| Compound | System | Functional | Minimum Mg-Ru distance [angstrom] | Bader charge on the magnesium solute [e] | Δδ_n (normal expansion, relative to clean GB) [angstrom] |
|---|---|---|---|---|---|
| Mg at the (10-11)[1-210] symmetric tilt boundary in hexagonal close-packed Ru | solute in place of Ru, solute density per area 1.52 nm⁻² | DFT-r2SCAN | 2.65 | 1.60 | 0.03 |